formula  space group  case  method  remark  surface energy per unit area [J m-2]
(202̄1) MgCdInAsSe₂ surface  P6₃mc, hexagonal  -  r2SCAN  may be polar  0.5
Ti4SiC3  P63/mmc  (10-10) surface  r2SCAN  -  2.1
(3 1 1) LiDy₂Rh surface  Fm3̄m, cubic  -  PBEsol  -  1.1
Mg3HgCd2Sb12  C2  (100) surface  r²SCAN+rVV10  -  0.5
AlTe  R3m  (0001) surface  r²SCAN+rVV10  -  0.1
(1 1 1) TiCoB₄ surface  Pbam, orthorhombic  non-spin-polarized  r2SCAN  -  2.4
C49 TiSi2  Cmcm  (021) surface  r2SCAN  -  1.6
Si2BO4N  P63/m  (10-10) surface  r²SCAN+rVV10  -  1.2